SiC (polytype 4H, P63mc) with 7.6×10²⁰ cm⁻³ of B impurities at 1.56% occupancy of the Si sublattice, neutral dopants periodically arranged on hexagonal sites (4 C neighbors, symmetry 3m), undoped lattice constants from r2SCAN, SOC omitted / r²SCAN (remark: not checked against measurements; another form is close in energy, and other methods may prefer it) / Ω_cell × rms hole–dopant matrix element M_kk′ for k and k′ 0.59 Å⁻¹ apart at 0.14 eV from the band edge: 77 eV Å³
InP (F-43m) with Mg on 3.12% of the In sites (6.1×10²⁰ cm⁻³), periodic array of neutral dopants, at the undoped r2SCAN+rVV10 lattice, no spin-orbit coupling / HSE06 on r2SCAN geometries (remark: not checked against measurements) / Ω_cell × rms hole–dopant matrix element M_kk′ for k and k′ 0.53 Å⁻¹ apart at 0.23 eV from the band edge: 18 eV Å³
GaN (P63mc) with Mg on 2.78% of the Ga sites (1.2×10²¹ cm⁻³), periodic array of neutral dopants, at the undoped r2SCAN lattice, no spin-orbit coupling / TASK on r2SCAN geometries (remark: not checked against measurements) / Ω_cell × rms hole–dopant matrix element M_kk′ for k and k′ 0.61 Å⁻¹ apart at 0.17 eV from the band edge: 28 eV Å³
Nb-substituted 2H-WS2 (P63/mmc, 12.5% of the W sublattice, 2.3×10²¹ dopants/cm³), layered bulk, neutral dopants in a periodic supercell, undoped r2SCAN+rVV10 lattice parameters, without SOC / HSE06 on r2SCAN+rVV10 geometries (remark: not checked against measurements) / Ω_cell × rms hole–dopant matrix element M_kk′ for k and k′ 1.14 Å⁻¹ apart at 0.96 eV from the band edge: 81 eV Å³
InAs (space group F-43m) doped with 5.6×10²⁰ cm⁻³ Zn occupying 3.12% of the In sublattice, neutral dopant repeated periodically, cell clamped at the dopant-free r2SCAN+rVV10 lattice, SO coupling ignored / TASK on r2SCAN geometries (remark: not checked against measurements) / Ω_cell × rms hole–dopant matrix element M_kk′ for k and k′ 0.52 Å⁻¹ apart at 0.24 eV from the band edge: 31 eV Å³
GaAs (space group F-43m) doped with 8.1×10²⁰ cm⁻³ C occupying 3.7% of the As sublattice, periodic dopants in charge state q = 0, undoped lattice parameters from r2SCAN, w/o SOC / LAK on r2SCAN geometries (remark: not checked against measurements) / Ω_cell × rms hole–dopant matrix element M_kk′ for k and k′ 0.64 Å⁻¹ apart at 0.34 eV from the band edge: 11 eV Å³
Zn-doped GaN (P63mc, 1.39% of Ga sites substituted, 6.1×10²⁰ cm⁻³), periodic dopants in charge state q = 0, undoped lattice parameters from r2SCAN, w/o SOC / r²SCAN (remark: not checked against measurements) / Ω_cell × rms hole–dopant matrix element M_kk′ for k and k′ 0.40 Å⁻¹ apart at 0.08 eV from the band edge: 71 eV Å³
MoSe2 (2H polytype, P63/mmc) containing 5.0×10²⁰ Nb atoms per cm³ on 3.12% of its Mo lattice sites, layered bulk, neutral dopants in a periodic supercell, undoped r2SCAN+rVV10 lattice parameters, without SOC / r2SCAN on r2SCAN+rVV10 geometries (remark: not checked against measurements) / Ω_cell × rms hole–dopant matrix element M_kk′ for k and k′ 0.95 Å⁻¹ apart at 0.30 eV from the band edge: 34 eV Å³
SiGe (F-43m) with Ga on 1.56% of the Si sites (3.7×10²⁰ cm⁻³), ordered alloy, periodic array of neutral dopants, at the undoped r2SCAN lattice, no spin-orbit coupling / r²SCAN (remark: not checked against measurements) / Ω_cell × rms hole–dopant matrix element M_kk′ for k and k′ 0.49 Å⁻¹ apart at 0.26 eV from the band edge: 54 eV Å³
InP (space group F-43m) doped with 6.1×10²⁰ cm⁻³ Be occupying 3.12% of the In sublattice, neutral dopant repeated periodically, cell clamped at the dopant-free r2SCAN+rVV10 lattice, SO coupling ignored / LAK on r2SCAN geometries (remark: not checked against measurements) / Ω_cell × rms hole–dopant matrix element M_kk′ for k and k′ 0.53 Å⁻¹ apart at 0.23 eV from the band edge: 34 eV Å³
3C-SiC (space group F-43m) doped with 3.0×10²¹ cm⁻³ Ga occupying 6.25% of the Si sites, periodic dopants in charge state q = 0, undoped lattice parameters from r2SCAN, w/o SOC / r²SCAN (remark: not checked against measurements) / Ω_cell × rms hole–dopant matrix element M_kk′ for k and k′ 1.02 Å⁻¹ apart at 0.17 eV from the band edge: 55 eV Å³
Ta-substituted 2H-WS2 (P63/mmc, 12.5% of the W sublattice, 2.3×10²¹ dopants/cm³), layered bulk, neutral dopants in a periodic supercell, undoped r2SCAN+rVV10 lattice parameters, without SOC / r2SCAN on r2SCAN+rVV10 geometries (remark: not checked against measurements) / Ω_cell × rms hole–dopant matrix element M_kk′ for k and k′ 1.14 Å⁻¹ apart at 0.96 eV from the band edge: 81 eV Å³
SiGe (space group F-43m) doped with 3.7×10²⁰ cm⁻³ Ga occupying 1.56% of the Ge sublattice, chemically ordered alloy, periodic neutral impurities, r2SCAN lattice of the undoped host, spin-orbit coupling neglected / r²SCAN (remark: not checked against measurements) / Ω_cell × rms hole–dopant matrix element M_kk′ for k and k′ 0.49 Å⁻¹ apart at 0.26 eV from the band edge: 48 eV Å³
SiGe:Ga (F-43m, [Ga] = 1.5×10²¹ cm⁻³, 6.25% of the Ge sublattice), chemically ordered alloy, periodic neutral impurities, r2SCAN lattice of the undoped host, spin-orbit coupling neglected / r²SCAN (remark: not checked against measurements) / Ω_cell × rms hole–dopant matrix element M_kk′ for k and k′ 0.80 Å⁻¹ apart at 0.36 eV from the band edge: 81 eV Å³
WS2 (2H polytype, P63/mmc) containing 5.7×10²⁰ P atoms per cm³ on 1.56% of its S lattice sites, layered bulk, neutral dopants in a periodic supercell, undoped r2SCAN+rVV10 lattice parameters, without SOC / r2SCAN on r2SCAN+rVV10 geometries (remark: not checked against measurements) / Ω_cell × rms hole–dopant matrix element M_kk′ for k and k′ 0.57 Å⁻¹ apart at 0.52 eV from the band edge: 110 eV Å³
SiGe (space group F-43m) doped with 8.7×10²⁰ cm⁻³ Ga occupying 3.7% of the Ge sublattice, chemically ordered alloy, periodic neutral impurities, r2SCAN lattice of the undoped host, spin-orbit coupling neglected / LAK on r2SCAN geometries (remark: not checked against measurements) / Ω_cell × rms hole–dopant matrix element M_kk′ for k and k′ 0.65 Å⁻¹ apart at 0.43 eV from the band edge: 41 eV Å³
InP (F-43m) with Mg on 3.7% of the In sites (7.3×10²⁰ cm⁻³), periodic array of neutral dopants, at the undoped r2SCAN+rVV10 lattice, no spin-orbit coupling / TASK on r2SCAN geometries (remark: not checked against measurements) / Ω_cell × rms hole–dopant matrix element M_kk′ for k and k′ 0.62 Å⁻¹ apart at 0.28 eV from the band edge: 6 eV Å³
Al-substituted 3C-SiC (F-43m, 0.926% of the Si sublattice, dopant concentration 4.5×10²⁰ cm⁻³), periodic dopants in charge state q = 0, undoped lattice parameters from r2SCAN, w/o SOC / LAK on r2SCAN geometries (remark: not checked against measurements) / Ω_cell × rms hole–dopant matrix element M_kk′ for k and k′ 0.48 Å⁻¹ apart at 0.05 eV from the band edge: 54 eV Å³
GaN (P63mc) with Be on 1.39% of the Ga sites (6.1×10²⁰ cm⁻³), periodic array of neutral dopants, at the undoped r2SCAN lattice, no spin-orbit coupling / TASK on r2SCAN geometries (remark: not checked against measurements) / Ω_cell × rms hole–dopant matrix element M_kk′ for k and k′ 0.40 Å⁻¹ apart at 0.08 eV from the band edge: 46 eV Å³
2H-MoS2 (P63/mmc) with As on 1% of the S sites (3.7×10²⁰ cm⁻³), bulk layered crystal, periodic array of neutral dopants, at the undoped r2SCAN+rVV10 lattice, no spin-orbit coupling / LAK on r2SCAN+rVV10 geometries (remark: not checked against measurements) / Ω_cell × rms hole–dopant matrix element M_kk′ for k and k′ 0.46 Å⁻¹ apart at 0.31 eV from the band edge: 88 eV Å³
SiGe (F-43m) with Ga on 6.25% of the Si sites (1.5×10²¹ cm⁻³), ordered alloy, periodic array of neutral dopants, at the undoped r2SCAN lattice, no spin-orbit coupling / LAK on r2SCAN geometries (remark: not checked against measurements) / Ω_cell × rms hole–dopant matrix element M_kk′ for k and k′ 0.80 Å⁻¹ apart at 0.36 eV from the band edge: 100 eV Å³